Relaxed structures from a DFT study of N on O's site in HfO2 (Pca21); at a 3-fold site of O

They can include metastable forms, forms that only their symmetry keeps from distorting, and reference structures, such as a clean host or a free molecule. Many lattices were held, and may come from another functional. Learned potentials proposed many of the starting structures, and made any amorphous part.

A supercell with the defect (32 Hf, 1 N and 63 O atoms, charge +1), relaxed in r2SCAN:
96
Lattice="10.4922 0 0 0 5.0301 10.1176 5.2461 -10.0602 0" pbc="T T T"
Hf 10.668 -8.893 0.007
Hf 8.036 -6.191 0.002
Hf 13.281 -6.207 0.009
Hf 5.419 -3.875 0.017
Hf 8.051 -1.166 0.021
O 1.416 -0.168 1.236
O 6.65 -5.216 1.267
O 11.88 -5.228 1.257
O 4.025 -4.848 1.263
O 9.274 -4.819 1.261
O 6.658 -0.203 1.293
O 4.025 0.198 1.271
O 9.281 0.23 1.262
O 11.241 -2.839 1.682
O 5.961 -7.867 1.784
O 11.203 -7.91 1.845
O 8.58 -7.166 1.823
O 13.808 -7.199 1.836
O 5.963 -2.859 1.834
O 3.335 -2.176 1.795
O 8.635 -2.158 1.855
Hf 10.424 -1.135 2.428
Hf 5.075 -6.193 2.522
Hf 10.322 -6.202 2.511
Hf 12.903 -3.856 2.498
Hf 7.713 -3.843 2.519
Hf 5.058 -1.168 2.522
Hf 2.459 1.203 2.522
Hf 7.709 1.152 2.551
O 1.23 -0.084 3.745
O 11.749 -5.295 3.797
O 6.461 -5.199 3.796
O 3.818 -4.804 3.803
O 9.105 -4.807 3.82
O 6.417 -0.193 3.823
O 9.094 -0.013 3.805
O 3.85 0.235 3.794
O 10.612 -2.294 4.216
O 15.029 -7.229 4.308
O 7.251 -2.835 4.345
N 12.109 -2.696 4.276
O 4.464 -2.191 4.332
O 7.17 -7.871 4.352
O 9.807 -7.151 4.363
O 7.206 2.104 4.391
Hf 13.32 -6.224 5.049
Hf 8.021 -6.204 5.073
Hf 5.419 -3.853 5.059
Hf 2.804 -1.095 5.059
Hf 7.907 -1.096 5.137
Hf 5.394 1.213 5.067
Hf 10.655 1.16 5.063
Hf 10.674 -4.092 5.158
O 11.926 -5.278 6.347
O 6.646 -5.21 6.324
O 14.537 -4.836 6.315
O 11.861 -0.216 6.308
O 4.018 0.21 6.332
O 9.242 0.191 6.322
O 9.246 -4.9 6.386
O 6.613 -0.168 6.354
O 5.97 -2.827 6.844
O 8.622 -2.215 6.763
O 3.31 -2.161 6.865
O 0.693 2.157 6.857
O 5.942 2.158 6.904
O 3.32 2.842 6.882
O 8.582 2.867 6.874
O 11.164 -2.95 6.961
Hf 15.571 -6.203 7.592
Hf 7.698 -3.865 7.593
Hf 12.948 -3.852 7.61
Hf 5.048 -1.165 7.605
Hf 10.322 -1.207 7.582
Hf 2.438 1.161 7.586
Hf 7.702 1.201 7.618
Hf 10.313 -6.243 7.654
O 6.465 -5.214 8.844
O 11.714 -0.22 8.84
O 9.085 0.172 8.84
O 11.72 -5.24 8.879
O 9.081 -4.842 8.877
O 14.34 -4.841 8.856
O 6.46 -0.191 8.859
O 3.835 0.195 8.859
O 12.426 -2.882 9.434
O 7.167 -2.846 9.374
O 4.532 -2.162 9.392
O 9.784 -2.172 9.407
O 1.918 2.164 9.359
O 7.178 2.163 9.434
O 4.546 2.857 9.433
O 9.782 2.862 9.392
Hf 5.419 -3.838 10.096
Hf 10.66 1.16 10.078
Hf 2.791 3.841 10.114

A supercell with the defect (32 Hf, 1 N and 63 O atoms, charge +1), relaxed in HSE06:
96
Lattice="10.4922 0 0 0 5.0301 10.1176 5.2461 -10.0602 0" pbc="T T T"
Hf 10.664 -8.89 0.016
Hf 8.035 -6.195 0.009
Hf 13.279 -6.211 0.018
Hf 5.418 -3.873 0.027
Hf 2.788 -1.195 0.005
Hf 8.049 -1.169 0.028
O 1.424 -0.16 1.242
O 6.663 -5.206 1.272
O 11.892 -5.216 1.263
O 4.039 -4.863 1.265
O 9.286 -4.83 1.266
O 6.669 -0.193 1.298
O 4.035 0.186 1.277
O 9.29 0.223 1.262
O 11.255 -2.824 1.667
O 5.97 -7.857 1.772
O 11.211 -7.899 1.833
O 8.59 -7.179 1.809
O 13.817 -7.21 1.825
O 5.973 -2.849 1.823
O 3.347 -2.189 1.784
O 8.646 -2.17 1.84
Hf 10.426 -1.133 2.428
Hf 5.076 -6.198 2.529
Hf 10.322 -6.206 2.519
Hf 12.904 -3.851 2.509
Hf 7.714 -3.839 2.527
Hf 5.058 -1.173 2.531
Hf 2.458 1.206 2.533
Hf 7.707 1.155 2.557
O 1.213 -0.073 3.748
O 11.738 -5.29 3.803
O 6.451 -5.188 3.8
O 3.81 -4.819 3.805
O 9.098 -4.813 3.828
O 6.402 -0.182 3.83
O 9.077 -0.03 3.805
O 3.834 0.22 3.801
O 10.639 -2.314 4.192
O 7.16 -7.857 4.339
O 9.796 -7.164 4.348
O 15.019 -7.242 4.297
O 7.245 -2.82 4.331
N 12.101 -2.688 4.259
O 4.457 -2.204 4.321
O 7.195 2.112 4.38
Hf 8.023 -6.207 5.081
Hf 13.319 -6.229 5.055
Hf 5.418 -3.851 5.067
Hf 2.802 -1.108 5.069
Hf 7.896 -1.094 5.146
Hf 5.389 1.216 5.075
Hf 10.655 1.164 5.072
Hf 10.68 -4.087 5.168
O 11.94 -5.263 6.35
O 6.66 -5.198 6.328
O 14.551 -4.848 6.317
O 11.871 -0.205 6.311
O 4.027 0.199 6.337
O 9.249 0.181 6.323
O 9.262 -4.911 6.392
O 6.62 -0.155 6.362
O 8.631 -2.226 6.746
O 5.979 -2.813 6.83
O 0.702 2.169 6.845
O 11.176 -2.935 6.947
O 3.319 -2.172 6.854
O 5.95 2.171 6.893
O 3.328 2.829 6.868
O 8.589 2.856 6.864
Hf 15.57 -6.206 7.599
Hf 7.7 -3.86 7.599
Hf 12.947 -3.847 7.619
Hf 5.048 -1.167 7.613
Hf 10.318 -1.209 7.587
Hf 2.438 1.163 7.592
Hf 7.7 1.208 7.627
Hf 10.31 -6.249 7.664
O 6.451 -5.201 8.847
O 11.699 -0.209 8.844
O 9.07 0.162 8.844
O 11.704 -5.229 8.883
O 9.065 -4.855 8.882
O 14.326 -4.853 8.858
O 6.446 -0.18 8.866
O 3.821 0.183 8.863
O 1.908 2.175 9.344
O 12.414 -2.871 9.424
O 7.156 -2.834 9.36
O 4.521 -2.175 9.38
O 9.772 -2.186 9.39
O 7.166 2.176 9.421
O 4.534 2.843 9.422
O 9.771 2.851 9.38
Hf 5.418 -3.833 10.102
Hf 10.66 1.165 10.087

A supercell with the defect (32 Hf, 1 N and 63 O atoms, charge +1), relaxed in PBEsol:
96
Lattice="10.4922 0 0 0 5.0301 10.1176 5.2461 -10.0602 0" pbc="T T T"
Hf 10.669 -8.894 0.005
Hf 8.037 -6.19 0
Hf 13.281 -6.205 0.008
Hf 5.42 -3.877 0.015
Hf 8.052 -1.165 0.02
O 1.416 -0.168 1.238
O 6.649 -5.218 1.272
O 11.879 -5.226 1.262
O 4.025 -4.847 1.266
O 9.274 -4.817 1.264
O 6.656 -0.204 1.297
O 4.023 0.2 1.275
O 9.278 0.234 1.266
O 11.242 -2.84 1.681
O 5.961 -7.869 1.783
O 11.204 -7.91 1.842
O 8.58 -7.164 1.822
O 13.808 -7.197 1.835
O 5.964 -2.86 1.831
O 3.336 -2.174 1.792
O 8.635 -2.157 1.852
Hf 10.423 -1.133 2.424
Hf 5.073 -6.192 2.519
Hf 10.32 -6.201 2.509
Hf 12.901 -3.852 2.501
Hf 7.711 -3.843 2.516
Hf 5.057 -1.167 2.518
Hf 2.458 1.202 2.52
Hf 7.707 1.152 2.55
O 1.232 -0.089 3.75
O 11.752 -5.298 3.801
O 6.463 -5.202 3.801
O 3.822 -4.803 3.808
O 9.105 -4.806 3.823
O 6.416 -0.194 3.827
O 9.096 -0.016 3.811
O 3.853 0.238 3.797
O 10.625 -2.302 4.205
O 15.029 -7.229 4.306
O 7.249 -2.836 4.344
N 12.1 -2.689 4.267
O 4.461 -2.192 4.327
O 7.169 -7.875 4.351
O 9.807 -7.147 4.361
O 7.206 2.101 4.39
Hf 13.323 -6.224 5.047
Hf 8.022 -6.204 5.071
Hf 5.421 -3.854 5.056
Hf 2.807 -1.098 5.055
Hf 7.904 -1.094 5.139
Hf 5.393 1.213 5.065
Hf 10.655 1.157 5.061
Hf 10.675 -4.098 5.158
O 6.644 -5.212 6.328
O 14.536 -4.835 6.319
O 11.859 -0.22 6.311
O 4.017 0.212 6.337
O 9.239 0.191 6.327
O 11.926 -5.281 6.353
O 9.243 -4.898 6.392
O 6.609 -0.167 6.36
O 5.97 -2.828 6.842
O 8.62 -2.214 6.763
O 3.311 -2.16 6.86
O 0.693 2.155 6.855
O 5.943 2.158 6.902
O 3.32 2.843 6.879
O 8.583 2.868 6.872
O 11.163 -2.951 6.956
Hf 15.57 -6.202 7.59
Hf 7.696 -3.866 7.592
Hf 12.947 -3.852 7.607
Hf 5.045 -1.165 7.603
Hf 10.32 -1.207 7.58
Hf 2.436 1.159 7.581
Hf 7.701 1.202 7.617
Hf 10.311 -6.243 7.653
O 6.465 -5.215 8.848
O 11.715 -0.222 8.844
O 9.086 0.173 8.844
O 11.721 -5.241 8.883
O 9.081 -4.841 8.881
O 14.341 -4.84 8.86
O 6.462 -0.194 8.863
O 3.835 0.197 8.863
O 12.424 -2.882 9.43
O 7.165 -2.847 9.373
O 4.53 -2.161 9.39
O 9.782 -2.171 9.405
O 1.917 2.162 9.355
O 7.178 2.161 9.432
O 4.546 2.858 9.431
O 9.781 2.864 9.391
Hf 5.419 -3.839 10.094
Hf 10.662 1.159 10.075
Hf 2.792 3.841 10.111

A supercell with the defect (32 Hf, 1 N and 63 O atoms, charge +1), relaxed in RPBE:
96
Lattice="10.4922 0 0 0 5.0301 10.1176 5.2461 -10.0602 0" pbc="T T T"
Hf 13.283 -6.202 0
Hf 5.421 -3.879 0.004
Hf 8.053 -1.165 0.011
O 1.405 -0.178 1.226
O 6.633 -5.232 1.259
O 11.864 -5.241 1.251
O 4.007 -4.827 1.259
O 9.259 -4.801 1.251
O 6.643 -0.217 1.284
O 4.01 0.216 1.262
O 9.267 0.245 1.259
O 11.217 -2.859 1.702
O 5.944 -7.883 1.804
O 8.562 -7.142 1.846
O 3.313 -2.152 1.816
O 11.188 -7.928 1.865
O 13.792 -7.179 1.856
O 5.945 -2.878 1.852
O 8.615 -2.136 1.878
Hf 10.419 -1.136 2.423
Hf 5.071 -6.187 2.511
Hf 10.321 -6.199 2.501
Hf 12.896 -3.853 2.494
Hf 7.711 -3.846 2.507
Hf 5.057 -1.164 2.509
Hf 7.709 1.149 2.542
Hf 2.46 1.202 2.508
O 1.25 -0.099 3.738
O 11.768 -5.307 3.789
O 6.476 -5.216 3.789
O 3.83 -4.782 3.801
O 9.118 -4.796 3.805
O 6.434 -0.211 3.813
O 9.115 0.008 3.803
O 3.87 0.253 3.784
O 10.595 -2.268 4.25
O 15.051 -7.207 4.326
N 12.096 -2.7 4.294
O 4.475 -2.176 4.345
O 9.829 -7.128 4.387
O 7.268 -2.858 4.366
O 7.228 2.083 4.41
O 1.943 2.165 4.376
Hf 13.325 -6.223 5.04
Hf 5.423 -3.854 5.048
Hf 2.805 -1.092 5.043
Hf 8.021 -6.202 5.061
Hf 10.67 -4.102 5.144
Hf 7.921 -1.1 5.122
Hf 5.4 1.209 5.055
Hf 10.657 1.156 5.052
O 11.911 -5.301 6.343
O 6.628 -5.229 6.317
O 14.519 -4.82 6.31
O 6.604 -0.189 6.342
O 11.849 -0.233 6.302
O 4.006 0.225 6.324
O 9.233 0.201 6.316
O 9.226 -4.884 6.378
O 8.61 -2.2 6.782
O 5.953 -2.848 6.864
O 3.295 -2.145 6.876
O 0.677 2.136 6.878
O 5.927 2.134 6.924
O 3.304 2.862 6.903
O 8.569 2.883 6.892
O 11.147 -2.974 6.982
Hf 10.313 -6.24 7.641
Hf 15.571 -6.2 7.582
Hf 7.696 -3.868 7.584
Hf 12.95 -3.857 7.598
Hf 5.046 -1.164 7.593
Hf 10.326 -1.209 7.574
Hf 2.438 1.158 7.574
Hf 7.704 1.194 7.604
O 6.483 -5.231 8.838
O 6.479 -0.209 8.848
O 11.735 -0.238 8.834
O 9.103 0.184 8.83
O 11.74 -5.258 8.871
O 9.101 -4.825 8.868
O 14.359 -4.825 8.85
O 3.854 0.213 8.852
O 7.185 -2.864 9.393
O 9.802 -2.152 9.432
O 4.549 -2.142 9.41
O 1.937 2.144 9.379
O 9.8 2.882 9.412
O 12.446 -2.9 9.451
O 7.199 2.139 9.453
O 4.567 2.878 9.454
Hf 10.673 -3.867 10.112
Hf 5.421 -3.841 10.088
Hf 8.038 -1.156 10.109
Hf 10.663 1.155 10.065
Hf 2.794 3.847 10.101
